Calculated properties

V2NbTa2C5 in #139, (110) slab, film thickness 8.7 Å | optPBE-vdW | density of electronic states g(E) within roughly 0.2 eV on either side of the Fermi level: 0.532 states/eV per atom
Ba3CaTe4 in #65, neutral Ca-on-Ba antisite defect (site 2 of 2), pure-element reservoirs, 32-atom supercell | r²SCAN | E_f: 0.46 eV
VTa2NbC4 in #160, (11-20) slab, film thickness 4.6 Å | r²SCAN | mean distance to the closest neighbouring atom: 2.115 angstrom | separation of the film's two opposite outermost atomic planes: 3.216 angstrom | shortest interatomic distance d_min: 2.000 angstrom
LaAgGa2Al in #119, (100) slab, film thickness 8.5 Å | PBEsol | density of electronic states g(E) within roughly 0.2 eV on either side of the Fermi level: 0.521 states/eV per atom
InGaAlSb3 in Amm2, Zn substituting for Al, 1 in 4 | MVS | density of electronic states g(E) within roughly 0.4 eV on either side of the Fermi level: 0.267 states/eV per atom
NiFe in #129, (100) slab, film thickness 7.3 Å | vdW-DF-cx | net magnetic moment μ: 1.66 μB per atom
Mg2In9Bi in #123, Ca incorporated on the Mg sublattice, 1/4 substitution | PBEsol | ΔE_sub: -1.10 eV
L12 TiPt3 in Pm-3m, Au substituting for Pt, 1 in 24 | HSE06 | density of electronic states g(E) within roughly 0.4 eV on either side of the Fermi level: 0.518 states/eV per atom
Sr2Pd6BSi in #12, neutral H at an interstitial site, 30-atom supercell | HSE06 | density of electronic states g(E) within roughly 0.4 eV on either side of the Fermi level: 0.312 states/eV per atom
CuCd2GaTeS3 in Cm | HSE06 | calculated VBM–CBM gap: 1.70 eV
As7P5Te12 in #8 | r2SCAN+D3(BJ) | mixing energy relative to AsTe and PTe in the P-3m1 structure: 2.719 meV per atom
InBiO2 in #194, (10-10) slab, film thickness 11.6 Å | r²SCAN (remark: doubtful) | density of electronic states g(E) within roughly 0.2 eV on either side of the Fermi level: 0.108 states/eV per atom
Li2LaBiSe4 in #10 | HSE06 | calculated largest Eg near the Fermi energy: 1.952 eV | calculated energy of the lowest unoccupied state relative to the highest occupied state: 1.952 eV
MgHfTiO5 in #36 | r²SCAN (remark: doubtful: two programs disagree under PBEsol) | extinction coefficient k at 193 nm: 0.641
Ba2PtPdGa6 in #166, neutral Pd monovacancy, 40-atom supercell | HSE03 | density of electronic states g(E) within roughly 0.4 eV on either side of the Fermi level: 0.281 states/eV per atom
Pb4Sn2Mg2Te3S5 in P1 | PBEsol (remark: doubtful) | hole effective mass mh* harmonically averaged over directions: 0.366 m_e
InGa5S6 in P3m1, Cd substituting for In, 1 in 4 | rVV10 (remark: doubtful) | net magnetic moment of the simulation cell (spin only): 0.331 Bohr magnetons | largest local magnetic moment (spin contribution): 0.023 Bohr magnetons
NaTiIrSn in #216 | HSE06 | median ħω of optical transitions: 3.938 eV
MoRuGe in #187 | r2SCAN+D3(BJ)+SOC | density of electronic states g(E) within roughly 0.2 eV on either side of the Fermi level: 0.363 states/eV per atom | average vF: 5.308 10⁵ m/s
SrAg2Zn2 in P4/nmm, (100) surface, 8.9 Å film | HISS (remark: doubtful: it includes the strain energy of another functional's geometry) | specific surface energy: 0.72 J m⁻²
Nb8Mn in I4/mmm, (100) surface, 19.3 Å film | HSE06 | vacuum work function: 3.74 eV
K2CdGeSe4 in #121, (100) slab, film thickness 7.9 Å | r2SCAN+D3(BJ) (remark: doubtful: it includes the strain energy of another functional's geometry) | specific surface energy: 0.36 J m⁻²
Ta3V2C5 in #12, (100) slab, film thickness 13.3 Å | HSE06 | vacuum work function: 4.18 eV
Ba2ScO4 in #139, (001) slab, film thickness 13.2 Å | AM05 (remark: doubtful: it includes the strain energy of another functional's geometry) | specific surface energy: 0.54 J m⁻²